Compound, Space group, Functional, Result
triclinic C10H22I2N10NiS2, P-1, r²SCAN+rVV10 shifted to the HSE06 gap, refractive index at 589 nm in a direction 43° from the a axis 1.73; principal index of refraction at λ = 589 nm with vibration direction 38° from c 1.75; n(589 nm) at 24° from the b axis 1.85
orthorhombic OsI2F2, Cmmm, r²SCAN+rVV10 shifted to the HSE06 gap, RI at 589 nm (along a) 2.48; refractive index at 589 nm for light polarized along b 2.94; refractive index nc at 589 nm 3.47
monoclinic EuNaP4O12, P2_1/c, r²SCAN shifted to the HSE06 gap, refractive index at 589 nm for light polarized along b 1.58; RI at 589 nm (along a) 1.59; index of refraction at 589 nm for light polarized perpendicular to the ab-plane 1.62
monoclinic Mn2CoLi3O6, C2, r²SCAN+U shifted to the HSE06 gap, index of refraction at 589 nm almost perpendicular to the ab-plane 2.13; refractive index at 589 nm in a direction 3° from the a axis 2.33; refractive index at 589 nm for light polarized along b 2.36
trigonal FrMoS2O8, P-3, r²SCAN+U shifted to the HSE06 gap, RI at 589 nm (polarization ⊥ c) 1.70; refractive index nc at 589 nm 1.71
orthorhombic ScCuPbS3, Cmcm, r²SCAN shifted to the HSE06 gap, RI at 589 nm (along a) 3.39; refractive index at 589 nm for light polarized along b 3.27; refractive index nc at 589 nm 3.37
tetragonal LiNaKPS4, I-4, r²SCAN shifted to the HSE06 gap, RI at 589 nm (polarization ⊥ c) 2.04; refractive index nc at 589 nm 2.01
monoclinic OsCd2K3O6, C2/m, r²SCAN shifted to the HSE06 gap, index of refraction at 589 nm for light polarized perpendicular to the ab-plane 2.00; RI at 589 nm (along a) 2.33; refractive index at 589 nm for light polarized along b 2.55
monoclinic FeNi3BaO8, C2/m, r²SCAN+U shifted to the HSE06 gap, index of refraction at 589 nm almost perpendicular to the ab-plane 2.14; refractive index at 589 nm for light polarized along b 2.73; refractive index at 589 nm in a direction 5° from the a axis 2.74
monoclinic HgRbCl3, C2/m, r²SCAN+rVV10 shifted to the HSE06 gap, principal index of refraction at λ = 589 nm with vibration direction 33° from c 1.73; refractive index at 589 nm for light polarized along b 1.80; refractive index at 589 nm in a direction 31° from the a axis 1.88
monoclinic YNaGe2O6, C2/c, r²SCAN shifted to the HSE06 gap, "principal index of refraction at λ = 589 nm with vibration direction 4° from c 1.72; refractive index at 589 nm for light polarized along b 1.73; refractive index (589 nm, nearly ⊥ bc plane) 1.75"
PbPtCl6, R-3m, r²SCAN+rVV10 shifted to the HSE06 gap, RI at 589 nm (polarization ⊥ c) 2.28; refractive index nc at 589 nm 2.52
KGdMgTe3, Cmcm, r²SCAN+rVV10 shifted to the HSE06 gap, RI at 589 nm (along a) 2.86; refractive index at 589 nm for light polarized along b 2.61; refractive index nc at 589 nm 2.75
AgMnP2O7, P21/c, r²SCAN+U shifted to the HSE06 gap, RI at 589 nm (along a) 1.87; index of refraction at 589 nm for light polarized perpendicular to the ab-plane 1.96; refractive index at 589 nm for light polarized along b 1.98
CuInIBr3, P1, r²SCAN+rVV10 shifted to the HSE06 gap, n(589 nm) at 38° from the b axis 2.10; principal index of refraction at λ = 589 nm with vibration direction 26° from c 2.13; n(589 nm) at 64° from the b axis 2.20
tetragonal Pd2Rb3F7, I4/mmm, r²SCAN shifted to the HSE06 gap, RI at 589 nm (polarization ⊥ c) 1.88; refractive index nc at 589 nm 1.73
monoclinic Bi2Sr2O2Te3, C2/m, r²SCAN shifted to the HSE06 gap+SOC, refractive index at 589 nm for light polarized along b 4.32; principal index of refraction at λ = 589 nm with vibration direction 23° from c 2.82; refractive index at 589 nm in a direction 54° from the a axis 5.14
orthorhombic CoYO3, -, r²SCAN+U shifted to the HSE06 gap, RI at 589 nm (along a) 2.50; refractive index at 589 nm for light polarized along b 2.45; refractive index nc at 589 nm 2.46
AuRuF6, C2/m, r²SCAN+rVV10 shifted to the HSE06 gap, principal index of refraction at λ = 589 nm with vibration direction 41° from c 1.95; refractive index at 589 nm for light polarized along b 2.22; refractive index at 589 nm in a direction 36° from the a axis 2.95
tetragonal PbRbIBr2, P4/mbm, r²SCAN shifted to the HSE06 gap+SOC, RI at 589 nm (polarization ⊥ c) 2.27; refractive index nc at 589 nm 3.01
orthorhombic Rb8Sb2Se, Immm, r²SCAN+rVV10 shifted to the HSE06 gap, RI at 589 nm (along a) 2.79; refractive index at 589 nm for light polarized along b 2.64; refractive index nc at 589 nm 2.91
monoclinic Sr2Sb2O2Te3, C2/m, r²SCAN+rVV10 shifted to the HSE06 gap, "refractive index at 589 nm for light polarized along b 3.99; principal index of refraction at λ = 589 nm with vibration direction 7° from c 2.63; refractive index (589 nm, nearly ⊥ bc plane) 5.23"
orthorhombic FeMg2O4, Cmmm, r²SCAN+U shifted to the HSE06 gap, RI at 589 nm (along a) 2.05; refractive index at 589 nm for light polarized along b 2.15; refractive index nc at 589 nm 2.41
Ba2TbNbO6, I4/m, r²SCAN shifted to the HSE06 gap, RI at 589 nm (polarization ⊥ c) 2.10; refractive index nc at 589 nm 2.11
monoclinic TiHfS6, Pm, r²SCAN+rVV10 shifted to the HSE06 gap, index of refraction at 589 nm for light polarized perpendicular to the ab-plane 3.00; RI at 589 nm (along a) 3.30; refractive index at 589 nm for light polarized along b 3.42
orthorhombic Rb2Te3, Pnma, r²SCAN+rVV10 shifted to the HSE06 gap, RI at 589 nm (along a) 5.55; refractive index at 589 nm for light polarized along b 2.08; refractive index nc at 589 nm 4.28
orthorhombic NbTlNa2S4, Fmm2, r²SCAN+rVV10 shifted to the HSE06 gap, RI at 589 nm (along a) 2.79; refractive index at 589 nm for light polarized along b 2.72; refractive index nc at 589 nm 2.74
monoclinic Sr4AsSe2I, P2/m, r²SCAN+rVV10 shifted to the HSE06 gap, principal index of refraction at λ = 589 nm with vibration direction 53° from c 2.57; refractive index at 589 nm for light polarized along b 2.57; refractive index at 589 nm in a direction 34° from the a axis 2.78
monoclinic FeGa2P3O12, C2, r²SCAN+U shifted to the HSE06 gap, refractive index at 589 nm for light polarized along b 1.63; refractive index at 589 nm in a direction 37° from the a axis 1.66; principal index of refraction at λ = 589 nm with vibration direction 37° from c 1.67
trigonal RuMnTlO6, P312, r²SCAN shifted to the HSE06 gap, RI at 589 nm (polarization ⊥ c) 3.64; refractive index nc at 589 nm 3.27
triclinic C11H8Cl2N2OS, P-1, r²SCAN+rVV10 shifted to the HSE06 gap, "principal index of refraction at λ = 589 nm with vibration direction 35° from c 1.70; refractive index (589 nm, nearly ⊥ bc plane) 1.84; n(589 nm) at 39° from the b axis 2.05"
tetragonal Ti3Sm2Na2O10, I4/mmm, r²SCAN shifted to the HSE06 gap, RI at 589 nm (polarization ⊥ c) 2.13; refractive index nc at 589 nm 2.17